First-principles data

NiAs-type MoN (P63/mmc) by vdW-DF-cx -> DOS near E_F (about ±0.2 eV) 0.470 states/eV per atom, average band velocity magnitude at E_F 6.927 10⁵ m/s
SnMgO2 (P4mm), at 4 gigapascals by HSE06 hybrid DFT -> theoretical E_gap 1.7 eV